DFT results

crystal & space group & method & volume [Å³ per atom] \\
\hline
rhombohedral Ag$_2$CdGa$_{12}$Te$_{20}$ & R3 & r2SCAN+rVV10 & 31.2 \\
orthorhombic LiCdGa & Pnma & r2SCAN & 17.6 \\
RbAg2TaTe4 & Pna21 & r2SCAN & 36.0 \\
BeGaBO4 & R3 & r2SCAN & 8.9 \\